First-principles data

PBEsol on HSE06 geometries predicts that the (Mo_In + Fᵢ) complex in cubic In₂O₃ (charge 0, spin 1, on the In site with 6 O at a mean 2.19 Å, about C1 symmetry, nucleus: In with 6 O at 2.13 to 2.22 Å, 3.35 Å from the atom with the most spin) (remark: rough, as it's sensitive to the k-mesh; the isotropic part lacks core polarization) has a ¹¹⁵In isotropic hyperfine constant of 175 MHz and a ¹¹⁵In dipolar hyperfine coupling T (A∥ = A_iso + 2T) of 0.94 MHz.

transition-state theory on r2SCAN+rVV10 with PBEsol's prefactor predicts that a single Sn adatom at a close-packed step on the Ta(110) surface (remark: this method missed its lab check on barriers; the program warned about an electronic state; the slab's magnetism may be an artefact) has a hop-over (roll-over) step-descent rate per path at 25 °C of 0.00016 s⁻¹, a hop-over (roll-over) step-descent rate per path at 100 °C of 0.27 s⁻¹, a hop-over (roll-over) step-descent rate per path at 250 °C of 1300 s⁻¹ and a hop-over (roll-over) step-descent rate per path at 400 °C of 150000 s⁻¹.